DFT results

2H polytype of MoTe₂ (P63/mmc) with iodine replacing 6.25% of the tellurium (1.6×10²¹ dopant atoms per cm³), bulk layered crystal, periodic array of neutral dopants, at the undoped r2SCAN+rVV10 lattice, a competing form, site symmetry 3m / r²SCAN+rVV10 (remark: not checked against measurements) / energy relative to the preferred configuration with 3m site symmetry: 0.06 eV / mean NN distance dNN of I: 2.783 Å / I off-center displacement: 0.03 Å
γ-InSe (R3m) doped with Br on 2% of the Se sites (3.4×10²⁰ cm⁻³), bulk layered crystal, periodic array of neutral dopants, site beside 3 In (in its layer's upper half, along z), at the undoped r2SCAN+rVV10 lattice, a competing form, site symmetry m / r²SCAN+rVV10 (remark: not checked against measurements) / energy relative to the preferred configuration with 3m site symmetry: 0.05 eV / mean NN distance dNN of Br: 2.962 Å / shortest Br nearest-neighbor distance: 2.728 Å / maximum nearest-neighbour distance of Br: 3.430 Å / Br off-center displacement: 0.19 Å / total magnetization per dopant atom: 1 μB